Task: estimate the optB88-vdW result for Rb2PbGeBr6 in R-3 (at 3 GPa).
Answer: average volume per atom 32.5 Å^3/atom

Q: What does GW (G0W0 from r²SCAN) give for β-KrF2 in P42/mnm?
A: The computed electronic band gap is 7.23 eV.

Q: What does SevenNet-l3i5 (machine-learned potential) give for Zn2Hg2Se3Te in P3m1?
A: The lowest zone-center optical phonon frequency (negative if imaginary) is 20.39 1/cm.

Q: What does r2SCAN give for tetragonal AgK2O4Sb in I-4 ((001) in-plane biaxial strain of +2%, no out-of-plane cell relaxation) (remark: without LO-TO splitting)?
A: The highest optical phonon frequency at Γ is 689 1/cm.

Q: What does PBEsol give for monoclinic Ba2CCl2N2 in C2/m (remark: doubtful: two programs disagree under PBEsol)?
A: The hole effective mass (harmonic mean over directions) is 4.973 m_0.

Task: estimate the r²SCAN+rVV10 result for Y2Mn3RuSi4 in C222.
Answer: average volume per atom 16.0 Å^3/atom

Q: What does vdW-DF3-opt1 give for tetragonal SeTi2 in P4/nmm?
A: The electronic density of states near the Fermi level (within about 0.2 eV) is 0.786 states/eV per atom.

Task: estimate the HSE06 result for Al2O3 in R3m (-1.5% biaxial strain in the (0001) plane).
Answer: computed lowest direct band-gap energy E_dir 6.375 eV
Measurements on unstrained Al2O3 (α (sapphire), R-3c) find a band gap of 8.8 eV.

Task: estimate the HSE06 result for tetragonal CuMoTi in P4/nmm (-1.5% (100) biaxial strain).
Answer: electronic density of states near the Fermi level (within about 0.2 eV) 0.374 states/eV per atom

Q: What does HLE16 give for rhombohedral HfO6Sc2Zn in R3?
A: The mean high-frequency relative permittivity is 4.291, the long-wavelength refractive index n∞ averaged over polarisation directions is 2.071 and the birefringence Δn (ne − no) is -0.075.

Q: What does r2SCAN give for NbMo2Ru in Ama2?
A: The electronic density of states near the Fermi level (within about 0.2 eV) is 0.942 states/eV per atom.

Q: What does LDA (VWN) give for NiSi2 in Fm-3m?
A: The electronic density of states near the Fermi level (within about 0.4 eV) is 0.273 states/eV per atom.